Calculated properties

Task: estimate the DD-PBE0 on HSE06 geometries result for a Sn–vacancy defect pair (Sn(Ge)–V(Si)) in zinc-blende Si0.5Ge0.5 (F-43m) (an ordered alloy, charge -1, spin 1/2, about Cs symmetry, nucleus: Sn with 3 Si at 2.73 Å and 3 Ge at 2.94 to 3.02 Å, part of the defect, 3.02 Å from the atom with the most spin) (remark: sensitive to the k-mesh).
Answer: Voronoi atomic spin population ρ 0.006 electrons

Task: estimate the r²SCAN+rVV10 result for a free-standing (011) slab of polar orthorhombic (Pca21) ZrO2 with 8 cation layers (polar along c, each face carrying 3 NH in place of 3 O per 38 Å²) (remark: not checked against measurements).
Answer: interlayer relaxation between cation layers 4 and 5 relative to the bulk (numbered from the positive polar surface) -1.7 %, interlayer relaxation between cation layers 5 and 6 relative to the bulk (numbered from the positive polar surface) -1.5 % and interlayer relaxation between cation layers 6 and 7 relative to the bulk (numbered from the positive polar surface) 7.2 %

Q: What does rev-vdW-DF2 give for the band of the scissor of NH2 bonded to Hf and Si (one mode per cell) at the reacting site after the step N-H* + Hf(NEtMe)4 → N-Hf(NEtMe)3* + HNEtMe on Si(100)-(2×1) surface made up of H–Si–Si–NH2 dimers with all NH2 groups on one side of the row (1.2 nm² supercell) (remark: the product may have lower forms)?
A: The harmonic normal-mode frequency is 1524 cm⁻¹.

Q: What does PBEsol ΔSCF on r²SCAN+rVV10 geometries give for a C atom (in a molecule with no bond to the surface; bonded to 3 H and S) of intact adsorbed MeSO3H on (101)-oriented α-cristobalite SiO2 with surface concentrations of 2.4 × 10¹⁴ OSi(CH3)3/cm² and 2.4 × 10¹⁴ OH/cm² (surface coverage 0.61 nm⁻²) (remark: its lab check passed, but had no case like this; one of several forms of this termination)?
A: The C 1s core ionization energy (relative to the vacuum level of the surface with no adsorbate, calibrated using one experimental peak) is 290.82 eV.